DFT results

DFT-PBE gives MoP (molybdenum phosphide) (space group P63/mmc) (starting prototype: NiAs) a heat of formation of -0.63 eV atom⁻¹.
DFT-PBE gives Sb2AlP2As (space group I-4m2) (remark: without LO-TO splitting) a highest optical phonon frequency at Γ of 415 1/cm.
r²SCAN+rVV10 gives NbSnSSe3 (space group P3m1) a mean density of states in a window of roughly ±0.4 eV centred on E_F of 0.492 states/eV per atom.
DFT-PBEsol gives GaAlAsSb (space group R3m) an effective mass of electrons of 0.08 m₀.
GLLB-SC predicts that NaGaO2 (sodium gallate) (space group R-3m) (remark: doubtful) has a directional harmonic mean hole mass ⟨1/m_h*⟩⁻¹ of 1.647 m₀.
DFT (LDA) gives Hf2Mo3N5 (space group I4/mmm) a heat of formation of -1.45 eV atom⁻¹.
DFT-PBEsol gives Mg4HfTiS8 (space group P2221) a theoretical direct band gap of 1.008 eV.
PBE+U predicts that Ca2NiOsO6 (space group P21/c) has a cell parameter a of 5.401 Å, a b of 5.618 Å, a unit-cell parameter c of 9.385 Å and an interaxial angle β in the conventional cell of 124.8 degrees.
DFT-PBEsol predicts that Mg2ZnO3 (space group P-3m1) (biaxial ε_∥ = -1%, (11-20) plane) has a strain component in the direction normal to (11-20) of 0.608 %.
HSE06@PBE gives Al6N5P (space group Cm) (biaxial ε_∥ = -3%, (001) plane) a theoretical E_gap of 1.20 eV.
DFT-HSE06 predicts that TiSi2O6 (space group C222) (P2-ordered, unlike-pair fraction 33%) (remark: doubtful: it includes the strain energy of another functional's geometry) has an energy relative to the C222 ordering with 67% unlike pairs of 14.59 meV/atom.
HSE06@PBE gives a sheet of Hf3S4Se2 (strained +0.75% along both in-plane axes) a theoretical E_gap of 1.94 eV.
DFT-PBEsol gives K3BrI2 (space group P4/mmm) (remark: without LO-TO splitting) a highest optical phonon frequency at Γ of 136 1/cm.
HSE06@PBE predicts that SbBr3 (space group C2/m) has a theoretical E_gap of 2.86 eV.
PBE+D3(BJ) predicts that TaReSe4 (space group P-6m2) (0.5 GPa) has a mean density of states in a window of roughly ±0.2 eV centred on E_F of 0.779 states/eV per atom.
CHGNet 0.3.0 (machine-learned potential) gives Cu2Sc2S3Se (space group C2) a V/N of 21.6 Å³ per atom.